CaNiGa₆ in P4/mmm by r2SCAN (remark: without LO-TO splitting) => top optical phonon 262 cm-1
InSeI in P3m1 by LDA => mean electron mass 0.30 m_e
NiAg₂Cu₂Ir₂ in P1, P1 order with 68% unlike pairs by HSE12s => calculated band gap 0.0 eV
ordered Mg₀.₅Hg₀.₂₅Zn₀.₂₅Te in P3m1 by r2SCAN => energy of formation -0.7 eV/atom
W₂TiS₂Se₄ in P3m1, -1.2% uniaxial strain along [11-20] by r2SCAN+D3(BJ) => lattice constant a 3.306 Å, lattice constant c 19.54 Å, density 7.194 g/cm³, mean distance to the nearest neighbour 2.491 Å, shortest distance from S to its first shell of neighbours 2.421 Å, longest distance from S to its first shell of neighbours 2.430 Å
ordered SnS₀.₂₅Se₁.₅Te₀.₂₅ in P3m1 by PBEsol => calculated band gap 0.0 eV
CaWSe₄ in P2/c by PET-MAD-S 1.6 (machine-learned potential) => volume 25 Å³/atom
TaAlGe in Cmcm, on the lattice of HfAlGe by r2SCAN => mean distance to the nearest neighbour 2.729 Å, mean distance from the Ta site to its 12 nearest neighbours 2.973 Å
MgIr2Ga2 in P4/mbm, at 6 GPa by HSE12s => density of states within about 0.2 eV of the Fermi level 0.197 states/eV per atom
Rh₂Pt₂Ni₃Al₇ in P4/mmm by MS-PBEl => density of states within about 0.4 eV of the Fermi level 0.363 states/eV per atom
Ba2LaNbO6 in C2/m, +3% uniaxial strain along [010] by r2SCAN => calculated smallest direct gap 3.647 eV
CoRu₂Sb in Fm-3m, +3% biaxial strain in the (111) plane by PBEsol => density of states within about 0.2 eV of the Fermi level 1.046 states/eV per atom, mean Fermi velocity 2.115 10⁵ m/s, spin polarisation near the Fermi level -43.62 %, largest spin moment on one atom 1.829 μB, magnetocrystalline anisotropy (positive for an easy axis) -0.045 meV/atom, magnetocrystalline anisotropy per volume (positive for an easy axis) -0.495 MJ/m³
Si₂C₃ in C2/m, +2% uniaxial strain along [100], other dimensions held by PET-MAD-S 1.6+D3(BJ) (machine-learned potential) => energy relative to the unstrained cell 5.231 meV/atom, uniaxial stress, positive in tension 8.187 GPa
TiCu₂Zn in P4/mmm by HSE06 => density of states within about 0.2 eV of the Fermi level 0.656 states/eV per atom, mean Fermi velocity 5.091 10⁵ m/s
CuTePSe in R3m, on the lattice of CuTeAsSe by HSE06 => calculated band gap 0.3 eV
NpNi2Sn2 in I4/mmm by PET-OMat-S (machine-learned potential) => volume 20 Å³/atom